We ran rev-vdW-DF2 on the (01-12) surface of ZnSnF6 [R-3] and found that its VBM depth below vacuum is 10.12 eV.

We ran r2SCAN+rVV10 on the (110) surface of InN [F-43m] and found that its VBM depth below vacuum is 5.34 eV.

When the (20-1) surface of AlWO4 [C2/m] is calculated with DFT (r2SCAN), the VBM depth below vacuum is 5.73 eV.

When the (001) surface of NaOH [P21] is calculated with r2SCAN+rVV10, the VBM depth below vacuum is 4.24 eV.